When AlI* + * → Al* + I* on Mo(110), with * a surface site is calculated with rev-vdW-DF2 (remark: this method puts whole depositions too far uphill), the energy change of the surface reaction, each species adsorbed on its own is -0.47 eV. We ran HSE06 on interstitial O in a stack with an a-ZrO2 dielectric, TiN(001) top and bottom electrodes and 5.2 extra O per nm² (embedded 2.3 Å in the electrode at interface 1, 8.6×10¹³ cm⁻²) (remark: one site in one model; the defect moves or rebonds away from this site; includes a wider rearrangement of the stack; not checked against measurements) and found that its E_form (EF = electrode Fermi level, μ referenced to molecular O2) is -0.17 eV. We ran r2SCAN on RuAl (Pm-3m) (in shear on (110) along [001], other stresses relaxed) (remark: run without spin, though a magnetic state lies lower at the highest stress; past the first instability in r2SCAN) and found that its strain normal to the shear plane at 21% shear strain is 4.9 %, its strain normal to the shear plane at 24.5% shear strain is 6.2 % and its strain normal to the shear plane at 28% shear strain is 7.4 %. We ran r2SCAN+rVV10 on (2,4-dimethylpentadienyl)(ethylcyclopentadienyl)ruthenium adsorbed on a full inhibitor layer of bis(dimethylamino)dimethylsilane (bound by SiMe2(NMe2)2 → SiC6H17N2* + ½ H2; 1.9 per nm²) on bare Ru(0001) surface (surface cell area 1.57 nm²) (remark: not checked against measurements) and found that its E_ads of the molecule (negative = bound) is -0.82 eV.